H at an interstitial site in amorphous In-Zn oxide (In:Zn = 1:3 at. ratio), site average
functional: HSE06 + transition-state theory with r²SCAN prefactors
remark: a learned potential made the glass; not checked against measurements
common logarithm of the proton jump frequency in s⁻¹ from one O to another over the lowest barrier, charge state +1, at 100 °C: 5.7
common logarithm of the proton jump frequency in s⁻¹ from one O to another over the lowest barrier, charge state +1, at 250 °C: 7.8
common logarithm of the proton jump frequency in s⁻¹ from one O to another over the lowest barrier, charge state +1, at 400 °C: 9.0

O vacancy holding one H in amorphous In-Zn oxide (In:Zn = 2:1), site average
functional: DD-PBE0 + transition-state theory with r²SCAN prefactors
remark: a learned potential made the glass; not checked against measurements; in r2SCAN it would probably ionise first at some sites
log10 of the hop rate (s⁻¹) for the lowest-barrier H jump between metal atoms, charge state +1, 100 °C: -3.0
log10 of the hop rate (s⁻¹) for the lowest-barrier H jump between metal atoms, charge state +1, 250 °C: 1.7
log10 of the hop rate (s⁻¹) for the lowest-barrier H jump between metal atoms, charge state +1, 400 °C: 4.3